Simulation summary

formula	symmetry	method	remark	energy of mixing from AlN and GaN in the P63mc structure [meV/atom]
ordered Al0.125Ga0.875N	P3m1	r2SCAN+rVV10	doubtful: it includes the strain energy of another functional's geometry	1.971
ordered Al0.75Ga0.25N	P63mc	r2SCAN+rVV10	doubtful: it includes the strain energy of another functional's geometry	2.515
ordered Al0.5Ga0.5N	Pmc21	HSE06	doubtful: it includes the strain energy of another functional's geometry	2.898